Computed values

Ir2Ni3Fe2 (space group No. 12) | r²SCAN + spin-orbit coupling | local orbital moment on Fe with [0.19 0 1] as the spin quantisation axis: 0.088 μ_B | local orbital moment on Ir with [0.19 0 1] as the spin quantisation axis: -0.015 μ_B | m_orb(Fe) for M ∥ b: 0.082 μ_B | m_orb(Ir) for M ∥ b: 0.017 μ_B